When Co on B's site in zinc-blende BP (F-43m) (charge +1, 1 unpaired electron) is calculated with r²SCAN + T-matrix (remark: not checked against measurements; leaves out scattering by the defect's spin or reorientation; rough, as its spin state depends on the k-points), the lowest resonant phonon-scattering frequency (sharp or broad, from the scattering phase shifts) is 3.3 THz. We ran r²SCAN + transition-state theory with r²SCAN vibrations on the Si surface vacancy on ThSi2-structured LaSi2(101) with Si termination (ideal bulk-truncated surface) (remark: this method missed its lab check on pure metals' adatoms; its lowest form is 2 × Si vacancy plus Si adatom; a lower form of the defect may exist; may not be converged with the cell's size; uses lower magnetic states in which it wasn't relaxed; another, rearranged cut of this plane is lower; this ideal face wouldn't be stable in equilibrium) and found that its log10 of the defect's own diffusion coefficient in cm²/s at 300 °C (along [010]) is -13.5.